Calculated properties

- amorphous mixed oxide of indium, gallium and zinc in the atomic proportions 4:2:3, O atom (bonded to 2 In and 1 Zn; 2.65 Å from the defect) at an O vacancy with one H 2.2 Å away (charge -1; as H on metal; the missing O was bonded to 1 In, 1 Ga and 2 Zn; the metals nearest to the vacant site are Zn at 1.4 Å, Ga at 1.5 Å, Zn at 2.0 Å, In at 2.4 Å and Zn at 3.4 Å): LAK on r2SCAN geometries (remark: such values missed their lab check; a learned potential made the glass; it may ionize in a larger cell; metals trap two of the electrons, and in HSE06 such forms are almost never as stable as charge +1) ¹⁷O QCC (C_Q) 5.52 MHz
- wurtzite GaN, $\mathrm{Al_{Ga}}$-$\mathrm{N_{i}}$ associate, ground-state structure at each charge state q: DD-r2SCAN (remark: not checked against measurements) lowest principal elastic dipole moment at charge 0 (positive sign: defect expands the lattice) 6.9 eV, median of the three elastic dipole tensor eigenvalues for the defect with charge 0 (positive when the crystal tends to expand) 10.1 eV, largest principal value of the elastic dipole tensor in charge state 0 (positive for lattice expansion) 16.9 eV
- added Zn atom in a-Na$_{2}$Si$_{2}$O$_{5}$, E$_{F}$ = E$_{g}$/2 above the VBM: DD-PBE0 on r2SCAN geometries (remark: not checked against measurements; a learned potential made the glass) energetically favored charge state 2 e
- monoclinic HfO2 (P21/c), Ba on Hf's site next to interstitial H, net spin 1 μB at charge -2 and 0 μB at charge -3: HISS (remark: one charge is never the lowest (negative U)) ΔQ in the one-dimensional configuration coordinate diagram (-2/-3) 5.61 amu^½ Å, largest single-atom relaxation between charge states -2 and -3 0.66 angstrom
- adsorbate-free Co (0001) facet, Co atom (in C11H10Co2O5; bonded to 5 C, and to 2 Co of the surface) of the adsorbed product of the step CCTBA → CO* + C11H10Co2O5* (CCTBA dissociates at its Co-C bond), surface concentration Γ = 1.19 nm⁻²: r2SCAN+rVV10 (remark: the product may have lower forms) shortest Co-C bond distance 1.76 angstrom, largest bond length d(Co–C) 2.20 angstrom, shortest bond length Co-Co (to the surface) 2.47 Å, longest bond length Co-Co (to the surface) 2.48 Å, Δz above the uppermost heavy atom of the adsorbate-free surface 2.2 angstrom
- gaseous TiCl3(Me-amd)⁻, doublet, anion of: trichloro(N,N'-dimethylacetamidinato)titanium: ωB97X-D3(BJ) smallest angle subtended at titanium by its chlorine and nitrogen neighbours 87 degrees, widest Cl–Ti–N angle 157 degrees, N-Ti-N bond angle 63 degrees
- reaction Rh(acac)(cod)* → Rh(cod)* + acac* on Rh(100), acac: acetylacetonate, cod: 1,5-cyclooctadiene: RPBE//rev-vdW-DF2 (remark: the top lies below the separated reactants or products) activation energy from the adsorbed reactant -0.03 eV, transition-state energy relative to the gas-phase reactant -0.01 eV
- unsupported (100) nanosheet comprising 6 cationic layers of orthorhombic Pca21-HfO$_{2}$, Ps ∥ c, clean 1×2 surface supercell, 1 Mg_Hf and 1 V_O per 51 Å² cell, placed in the central layers: one-shot HSE06 on r2SCAN+rVV10 orbitals and geometries (remark: not checked against measurements; the doped film is only metastable; includes a rearrangement of a face) solution energy of Mg taking up rock-salt MgO and giving off monoclinic HfO$_{2}$ 1.493 eV per Mg
- CH$_{4}$ adsorbed on bare Ge(111), with adatoms and rest atoms (2×2), coverage 0.60 × 10¹⁴ cm⁻², molecular state: ωB97M-V//r2SCAN+rVV10 (remark: the same calculation in r2SCAN+rVV10 missed its lab check) adsorption energy (negative if bound) -0.22 eV
- Si$_{2}$N$_{2}$O (No. 36), $\mathrm{Pt_{i}}$ center, in the lowest-energy configuration along its migration path: HSE06 (remark: a rival form or path lies close; not checked against measurements) relaxation volume in charge state 0 5.0 Å3
- interstitial H in amorphous Ga-Sn-Zn oxide (Ga:Sn:Zn = 1:2:4), charge -1, as a hydroxyl whose O is bonded to Zn at 2.04 Å, Zn at 2.08 Å, with the next O 1.71 Å from H: r2SCAN (remark: a learned potential made the glass; this method's wavenumbers just missed their lab check) harmonic O–H stretch wavenumber 3351 cm^-1, O-H bond length 0.983 angstrom, Bader charge of the hydrogen atom 0.59 e
- Al$_{3}$Nb (No. 139), $\mathrm{Os_{Al}}$ center, lowest-energy inequivalent site: optB86b-vdW on r2SCAN geometries (remark: not checked against measurements) dissolution energy of Os with elemental bulk Os and Al as reference states 1.57 eV
- the reaction SiH3Cl* → SiH2Cl* + H* on Ni-terminated δ-Ni2Si(100) (axes b < a < c) precovered with 5.7 CO per nm², 1.05 nm² cell: r2SCAN+rVV10//rev-vdW-DF2 (remark: the same calculation in rev-vdW-DF2 missed its lab check on clean surfaces' barriers; the layer rearranges into a higher form than its reference, and a lower one may exist) activation energy of the reverse reaction from the separately adsorbed products 0.11 eV, transition-state energy relative to the gas-phase reactant -1.61 eV, change in transition-state energy from the clean surface, with both energies relative to the gas 0.47 eV
- reaction Mo(C6H6)2* → Mo(C6H6)* + C6H6* on Si-terminated tetragonal MoSi2(112) precovered with 1.2 C6H6 per nm², A = 1.65 nm²: r2SCAN+rVV10//rev-vdW-DF2 (remark: the same calculation in rev-vdW-DF2 missed its lab check on clean surfaces' barriers; the path may rise further; any barrier to entering the layer is left out; only an estimate, as no saddle converged) transition-state energy relative to the gas-phase reactant -1.09 eV
- 2H-MoTe2 (P63/mmc), F on Te's site: DD-RSH-CAM (remark: this method missed its lab check) (+/0) level relative to the valence band maximum 0.44 eV, (+/0) level's depth below the conduction band minimum 0.70 eV
- near-interface Si dangling bond with three O back-bonds at SiO$_{2}$/Si-strained Si$_{0.75}$Ge$_{0.25}$(110), 4.3 Å into the amorphous SiO2 from interface 2, total charge 0, reaction: Si-H + NH3 → Si-NH2 + H2: r2SCAN (remark: one path at one site in one model; an end point may not be fully relaxed; may include a change elsewhere in the stack; more than one step, with one saddle converged; the path dips below its start; the reactants have a lower arrangement; not checked against measurements) forward energy barrier 0.96 eV
- monoclinic Ga$_{2}$O$_{3}$, $\mathrm{Ca_{Ga}}$-$\mathrm{Ga_{i}}$ associate, charge +1, spin 1/2, on the Ga site with 6 O at a mean 2.00 Å, about C1 symmetry, nucleus: O with 4 Ga at 1.89 to 2.11 Å, 1.89 Å from the atom with the most spin: HSE06 (remark: this charge is never the stable one) smallest-magnitude principal value of the ¹⁷O hyperfine tensor -64.0 MHz, ¹⁷O HFC principal value A$_{ii}$ (second largest in magnitude) -64.2 MHz, largest-magnitude principal value of the ¹⁷O hyperfine tensor -94.1 MHz, core-polarization contribution to the ¹⁷O isotropic hyperfine coupling constant 7.14 MHz
- hydroxylated α-cristobalite SiO$_{2}$(101) (single silanols, 4.9 OH/nm²), band of the rock of OH2 bonded to La (mixed with the wag of OH2 bonded to La; one mode per cell) at the reacting site after the step La-O-H* + Hf(NMe2)4 → La-O-Hf(NMe2)3* + HNMe2 (earlier: LaCp3 binds at O-H and loses Cp as CpH, then H2O replaces the grafted group's Cp with OH, releasing CpH (twice)), simulation cell of 1.6 nm²: PBEsol (remark: not checked against measurements; another conformer than in r2SCAN+rVV10; other bonds also changed, which the equation doesn't show; the product may have lower forms; rough, from few k-points) I$_{IR}$ per cell (in-plane, x + y) 60 km/mol
- gaseous BH(NMe2)2, name: bis(dimethylamino)borane: binary-encounter-Bethe (BEB) theory on G0W0 levels//ωB97X-D3(BJ) (remark: not checked against measurements) total ionization cross section at an incident electron energy of 10 eV 0.341 Å², total ionization cross section at an incident electron energy of 12 eV 0.940 Å², total ionization cross section at an incident electron energy of 15 eV 2.62 Å², total ionization cross section at an incident electron energy of 20 eV 6.86 Å², total ionization cross section at an incident electron energy of 30 eV 13.2 Å², total ionization cross section at an incident electron energy of 50 eV 18.3 Å²
- self-trapped holes (a peroxide at charge +2) in amorphous InGaZnO4 of low density (5.53 g/cm³), charge +2, as a peroxide ion, with O bonded to Zn at 1.94 Å, Ga at 1.94 Å, and O bonded to Ga at 1.87 Å: r2SCAN (remark: a learned potential made the glass) O–O bond length 1.489 angstrom, highest harmonic LVM wavenumber of the defect in a rigid host 875 cm^-1, mean q$_{Bader}$ of that O -0.69 e
- Ru(0001), with a full layer of H in fcc hollows, surface Ru atom (bonded to 3 H and 9 Ru, and to Hf of the adsorbate; level with the adsorbate-free surface's top heavy atom) beside reacted Hf(OEt)4 (turned into C8H21HfO4 (with H from the slab, on Ru)), coverage 0.63 per nm²: PBEsol ΔSCF on r2SCAN+rVV10 geometries (remark: its lab check passed, but had no case like this; other products may be lower) E$_{B}$(Ru 3d5/2) (E$_{F}$ = 0, calibrated to one experimental line) 279.75 eV, ruthenium 3d5/2 core-electron binding energy shift (ΔCEBE) from the same level in the substrate -0.25 eV
- bond scission in adsorbed SiH$_{2}$SiH$_{2}$ to give 2 SiH$_{2}$* on the Si/Ti-terminated surface of Ti$_{5}$Si$_{3}$(0001): r2SCAN+rVV10//rev-vdW-DF2 (remark: not checked against measurements; run without spin, with rev-vdW-DF2's change with spin added; the program warned about an electronic state) surface reaction energy ΔE, each adsorbate in its own cell -0.52 eV
- zinc-blende SiGe (F-43m), Mn on Si's site, an ordered alloy, charge -1, spin 2, about Cs symmetry, nucleus: Ge with 3 Si at 2.37 to 2.39 Å and 1 Mn at 2.52 Å, 2.52 Å from the atom with the most spin: DD-PBE0 on HSE06 geometries (remark: may be spin-contaminated) N↑ − N↓ in the atom's Voronoi cell -0.138 electrons
- zinc-blende GaP (No. 216), $\mathrm{Te_{P}}$ center, each chemical potential set to the energy per atom of the pure element: HSE06 (remark: not checked against measurements) formation energy (E$_{F}$ = E$_{g}$/2) 0.94 eV, favored charge state for the Fermi level at the gap center 1 e, defect formation energy of the +1 charge state for E$_{F}$ at the valence band edge -0.19 eV